Computed values

crystal, case, functional, remark, result
OH-terminated amorphous SiO2 (4.1 OH nm⁻²), "C atom (in a molecule with no bond to the surface; bonded to 3 H and Si; one of 6 alike) of intact adsorbed SiMe3(NHSiMe3), adsorbate coverage of 0.69 per nm²", HSE06 ΔSCF on r²SCAN+rVV10 geometries, "its lab check passed, but had no case like this; one small patch, and a learned potential made the glass; the surface is metastable, as it has a lower form", "core-level C 1s binding energy (from the vacuum level of the adsorbate-free surface, calibrated to one measured line) 289.38 eV"
melt-quenched amorphous InGaZnO4 (quench rate 3 K/ps), "Zn atom (bonded to 4 O at 1.95 to 2.08 Å), quenched sample no. 8, free of defects", HSE06 on r²SCAN geometries, such values missed their lab check; a learned potential made the glass, quadrupole coupling C_Q of ⁶⁷Zn -16.5 MHz
amorphous HfO2 surface with an OH density of 6.7 nm⁻², "reaction Hf(NEtMe)4 → HfC12H32N4(H)* (in which the surface's O-H bond parts, with what it took from the surface in brackets; Hf(NEtMe)4 = tetrakis(ethylmethylamido)hafnium) at a full inhibitor layer of acetylacetone (enol) (bound by Hacac + OH* → C5H7O2* + H2O; 3.3 per nm²), less one molecule per cell,, 1.19 nm² surface unit cell", optB88-vdW//r²SCAN+rVV10, "not checked against measurements; a product has no bond to the surface, and might desorb; one patch of a glass that a learned potential made", reaction energy (from the separated reactants to the adsorbed products) -0.21 eV